First-principles data

| crystal | functional | nearest-neighbor Os distance at the lowest-energy site [Å] | vertical distance above the outermost atom of the clean surface, at the minimum-energy site [Å] | Bader charge at the lowest-energy site [e] | absolute value of the Hirshfeld-projected spin moment on the adatom, most stable site [μB] | ΔE(hcp − fcc) [eV] |
|---|---|---|---|---|---|---|
| individual Rh atom on the (0001) surface of Os | r2SCAN+rVV10 | 2.46 | 1.81 | -0.15 | 0.00 | -0.469 |